Calculated properties

CaNbO3 (space group R-3m, rhombohedral) | MACE-MPA-0 (machine-learned potential) | atomic volume 13.2 Å³/atom
ordered Hf0.75Zr0.25S0.75Se1.25 (space group P1, triclinic), iodine-on-selenium substitution (I_Se) (site 1 of 5), 1 in every 10 substituted | SevenNet-0+D3(BJ) (machine-learned potential) | substitution energy -0.02 eV